First-principles data

Y7Cu16NiO32 in P1 was studied in r2SCAN+U (remark: the magnetic order is undecided), where its largest atomic moment equals 1.67 μB and its magnetisation equals 0.00 T.

Within PBEsol, the (110) surface of Ti3B2 in P4/mbm is found to have a surface energy of 2.86 J/m2.

Within r2SCAN, neutral V_Se in α-BaCu2Se2 is found to have a change of the net moment by a vacancy of 0.00 μB.

Ca3EuO4 (calcium europium oxide) in P4/mmm, #123 was studied in r2SCAN+rVV10 (remark: the magnetic order is undecided), where its largest atomic moment equals 6.57 μB, its magnetisation equals 0.71 T, its size of the spin polarisation at Fermi level equals 88 % and its lead of parallel spins over the best other order equals 1 meV per magnetic atom.

the (1 -1 1) ordered BeCdSi2As3.875P0.125 surface in P1, #1 was studied in r2SCAN, where its surface energy equals 0.74 J/m2.

Y5Re2O12 (yttrium rhenium oxide) in C2/m, #12 was studied in r2SCAN, where its shear modulus equals 80 GPa and its Young's modulus equals 209 GPa.

Within a search for surface states (r2SCAN+rVV10), CdInPS in R3m, #160 (remark: may differ on a face or cut of like energy) is found to have a computed semilocal surface band gap of 1.09 eV.

La3CuO6 in P2/m was studied in r2SCAN+U, where its density equals 6.43 g/cm³ and its energy above competing phases equals 8 meV/atom.

Within r2SCAN, the (0 0 1) surface of Nd-Mg-Ga compound NdMg2Ga4 in Immm, #71 is found to have a surface energy of 0.81 J/m2.

HfCu2 in P6/mmm was studied in r2SCAN, where its density equals 11.48 g/cm³, its energy above competing phases equals 41 meV/atom, its cohesive energy equals 4.88 eV/atom and its states at Fermi level equals 0.41 per eV per atom.

The (001) surface of Cd2GeP4 in Pnma was studied in RPBE, where its adsorption energy of O by RPBE equals 0.18 eV, its adsorption energy of CO by RPBE equals -0.04 eV and its adsorption energy of O less that of CO by RPBE equals 0.23 eV.

TiTe3 in P21/m was studied in r2SCAN+D4, where its elongation of the equilibrium shape equals 2.4, its flatness of the equilibrium shape equals 1.14, its share of the equilibrium shape on its main form of face equals 31 %, its mean surface energy of the equilibrium shape equals 0.24 J/m², its formation energy of a 5 nm particle equals -0.520 eV per atom and its sphericity of the equilibrium shape equals 0.83.

The (0001) surface of Pt-Tl compound PtTl in P6/mmm, #191 was studied in r2SCAN, where its work function equals 3.79 eV.

CaO3 in Aea2 was studied in HSE06, where its computed least direct gap equals 4.66 eV.

Y6FeBi2 in P-62m was studied in r2SCAN, where its largest atomic moment equals 2.80 μB, its magnetisation equals 0.02 T and its size of the spin polarisation at Fermi level equals 2 %.

BaGa2I6 (barium gallium iodide) in R3, #146 was studied in HSE06, where its computed least direct gap equals 3.55 eV.